Simulation summary

PBEsol ΔSCF on r2SCAN+rVV10 geometries gives an N atom (in a molecule with no bond to the surface; bonded to 2 C and Hf; accepting an H bond from O; one of 4 alike) of intact adsorbed Hf(NEt2)4 on low-cristobalite SiO₂ (101) facet terminated by single silanols at 4.9/nm² (adsorbed at an areal density of 0.61/nm²) (remark: not checked against measurements; at best metastable, as a reacted form is lower) a ΔEB(N 1s) vs. N bonded to 2 C and Hf in gas-phase Hf[N(C2H5)2]4 of 0.25 eV.
HISS gives the N(O)–N(O) pair in monoclinic hafnium dioxide (O sites: CN = 3 to Hf, d_avg = 2.08 Å, and CN = 3 to Hf, d_avg = 2.08 Å, M = 0 μB (q = 0), 1 μB (q = -1), metastable at q = -1) (remark: it has rearranged away from the named sites; one charge is never the lowest (negative U); the host also self-traps holes; such values missed their lab check) a spectral width of the emission at T = 0 K (h⁺ capture, initial q = -1) of 0.53 eV.
r2SCAN+rVV10//rev-vdW-DF2 gives the reaction iPr-dad* → 2 CH3CH(CH3)NCH* on Al-terminated NiAl(100) (iPr-dad: 1,4-diisopropyl-1,4-diazabutadiene) (remark: the same calculation in rev-vdW-DF2 missed its lab check) a barrier height from the adsorbed reactant to the transition state of 0.87 eV and a transition-state energy referenced to the vapour-phase reactant of -3.60 eV.
DD-PBE0 on HSE06 geometries gives Zn on Sn's site next to a vacancy of O in rutile SnO2 in P42/mnm (charge +1, spin 1/2, about Cs symmetry, nucleus: Zn with 4 O at 1.93 to 2.07 Å, part of the defect, 2.3 Å from the atom with the most spin) (remark: the isotropic part lacks core polarization) a ⁶⁷Zn isotropic hyperfine interaction A_iso of -4.52 MHz and a ⁶⁷Zn anisotropic hyperfine constant b (A∥ = a + 2b) of 0.21 MHz.
rev-vdW-DF2//r2SCAN+rVV10 gives the reaction SiH2Cl2(g) → SiHCl2* + H* (dissociative adsorption; SiHCl2 goes to the Sn atom and H to the Ge atom) at the two atoms of one dimer (bare Ge and bare Sn) on otherwise H-covered Ge(001)-2×1 (2.56 nm² cell) (remark: r2SCAN+rVV10 missed its lab check on barriers; one fragment hasn't reached its own site; the product isn't quite the equation's; the saddle may be that of another motion) a reverse activation barrier with an intermediate as starting state of 0.76 eV.
r2SCAN on r2SCAN+rVV10 geometries predicts that the reaction Zn-O + H2 → Zn-H + H-O of one molecule with one Zn-O bond in amorphous ZnSnO₃ network (lowest identified by screening such bonds) (remark: barely checked against measurements; a learned potential made the glass; probably about 0.2 eV too low, to judge by coupled cluster on molecules; the search is unsure in glasses with a metal; reducing the cations instead may be far more favourable; the molecule may have easier ways to react; includes a lasting rearrangement of the glass) has a reaction barrier measured from the free molecule and the empty glass of 0.89 eV.
CCSD(T)//ωB97X-D3(BJ) gives the gas-phase dissociative ionization e⁻ + ZrCl2(OMe)2 → ZrCl(OMe)2 + Cl⁺ + 2 e⁻ (remark: not checked against measurements) a thermodynamic threshold (T = 0 K) of 17.99 eV.
ωB97M-V//ωB97X-D3(BJ) predicts that Pt(CH₂CHCH₂)₂ + H₂O → PtH(CH₂CHCH₂)₂(OH) (gas phase, oxidative addition) (remark: this method missed its lab check on activation energies; part of the path wasn't followed, so the barrier may be higher) has a singlet TS enthalpy relative to isolated reactants (T = 298 K) of 200.9 kJ mol⁻¹.
B3LYP-D4/C-PCM gives the second transition state in the aqueous cleavage of the Si-O bond of SiF-O at a bridgehead of the cage Si(OSiH2O)3SiH (a cluster model of SiO2) by H3PO4 (3 further explicit waters, etchant at 1 mol/L, associative path; at this point: Si-O breaks and H transfer) a Si-O bond distance (bond to the leaving group) of 1.902 angstrom and an unsigned wavenumber of the imaginary mode of 570 cm⁻¹.
binary-encounter-Bethe (BEB) theory on G0W0 levels//ωB97X-D3(BJ) predicts that gaseous Co(CO)2(NO)(OH2) (name: aquadicarbonyl(nitrosyl)cobalt) (remark: not checked against measurements; spin-contaminated) has a total electron impact ionisation cross-section at 50 eV of 14.0 Å², a total electron impact ionisation cross-section at 70 eV of 15.7 Å², a total electron impact ionisation cross-section at 100 eV of 16.3 Å², a total electron impact ionisation cross-section at 200 eV of 14.4 Å², a total electron impact ionisation cross-section at 500 eV of 9.39 Å² and a total electron impact ionisation cross-section at 1000 eV of 5.96 Å².
HSE06 on r2SCAN geometries predicts that an H atom (of a hydroxyl; nearest O at 0.969 and 2.34 Å; its O has Zn at 1.99 Å (which has 4 O), Ga at 2.05 Å (6 O), Zn at 2.08 Å (5 O)) at interstitial H (charge +1; as a hydroxyl; nearest metals Zn at 2.3 Å, Ga at 2.5 Å, Zn at 2.5 Å, In at 2.7 Å and Ga at 2.9 Å) in amorphous In-Ga-Zn oxide (In:Ga:Zn = 2:1:2) (remark: such values missed their lab check, which had only other elements; a learned potential made the glass) has a quadrupolar coupling C_Q(²H) of 0.291 MHz and an electric field gradient asymmetry parameter of 0.06.
HSE06-D3(BJ)//r2SCAN+rVV10 gives the ligand transfer O* + COCl2 → O-COCl* + Cl*, which hands Cl to a top Al atom (originally bonded to 3 O) on adsorbate-free α-Al₂O₃(0001) (1.37 nm² surface cell) (remark: not checked against measurements; includes a rearrangement of the surface; the barrier may be largely the molecule's release from another site) a reverse reaction barrier of 2.23 eV.